formula & functional & remark & result \\
\hline
tetragonal TiGa3 (112) on top of rock-salt NdN (100) & r²SCAN+rVV10 & - & shortest nearest-neighbor distance across the interface 1.93 Å; interface dipole barrier 1.57 eV \\
GaSb/In0.6875Ga0.3125As0.5625Sb0.4375 heterojunction, strained to GaSb (001) & HSE06 + SOC & - & band offset CBM(In0.6875Ga0.3125As0.5625Sb0.4375) − CBM(GaSb) -0.626 eV; band offset VBM(GaSb) − VBM(In0.6875Ga0.3125As0.5625Sb0.4375) 0.215 eV; computed Eg(GaSb) 0.589 eV; computed Eg(In0.6875Ga0.3125As0.5625Sb0.4375) 0.178 eV \\
cubic Ir (111) on top of hexagonal MoTe2 (0001) & r²SCAN+rVV10 & - & shortest nearest-neighbor distance across the interface 2.62 Å; interface dipole barrier 1.26 eV \\
fcc Au (100) on top of hexagonal WC (10-10), coincidence cell 3 & r²SCAN+rVV10 & - & interface separation energy 2.84 J/m^2; shortest nearest-neighbor distance across the interface 2.18 Å; ΔΦ (Au relative to WC) -0.361 eV \\
Cd0.9375Zn0.0625Se/Zn0.375Cd0.5Mg0.125Se heterojunction, strained to Zn0.125Cd0.875Se (001) & HSE06 + SOC & - & band offset CBM(Zn0.375Cd0.5Mg0.125Se) − CBM(Zn0.0625Cd0.9375Se) 0.310 eV; band offset VBM(Zn0.0625Cd0.9375Se) − VBM(Zn0.375Cd0.5Mg0.125Se) 0.0404 eV; computed Eg(Zn0.0625Cd0.9375Se) 1.41 eV; computed Eg(Zn0.375Cd0.5Mg0.125Se) 1.76 eV \\
fcc Pt (111) on top of trigonal Co2AlSi2 (0001), coincidence cell 4 & r²SCAN+rVV10 & - & interface separation energy 4.43 J/m^2; shortest nearest-neighbor distance across the interface 2.23 Å; ΔΦ (Pt relative to Co2AlSi2) 0.668 eV \\
orthorhombic Mo2C (010)/orthorhombic BaSiO3 (001) interface & r²SCAN+rVV10 with HSE06 band edges & this method failed a lab check: a barrier's change between two metals on one substrate & ΦBn 1.59 eV; ΦBp 4.87 eV \\
tetragonal MnIr (112)/α-Nd2S3 (100) interface & r²SCAN+rVV10 with HSE06 band edges & this method failed a lab check: a barrier's change between two metals on one substrate; 4f levels left out & ΦBn -0.171 eV; ΦBp 1.60 eV \\
C2/m As2Te3(001) on P43212 Cu2S(100) & r²SCAN+rVV10 with HSE06 band edges & - & band offset VBM(As2Te3) − VBM(Cu2S) 0.155 eV; band offset CBM(As2Te3) − CBM(Cu2S) -0.497 eV \\
tetragonal Ca4As2O (001)/cubic Si (111) heterointerface & r²SCAN+rVV10 with HSE06 band edges & - & band offset VBM(Ca4As2O) − VBM(Si) -0.807 eV; band offset CBM(Ca4As2O) − CBM(Si) -0.0634 eV \\
Pbam Bi2Al4O9(100) on Cmc21 Bi2SiO5(100), fit 2 & r²SCAN+rVV10 with HSE06 band edges & - & band offset VBM(Bi2Al4O9) − VBM(Bi2SiO5) 0.855 eV; band offset CBM(Bi2Al4O9) − CBM(Bi2SiO5) 0.977 eV \\
cubic SnTe (110) on top of tetragonal YPO4 (100) & r²SCAN+rVV10 & - & interface separation energy 0.686 J/m^2; shortest nearest-neighbor distance across the interface 2.36 Å; interface dipole barrier 0.118 eV \\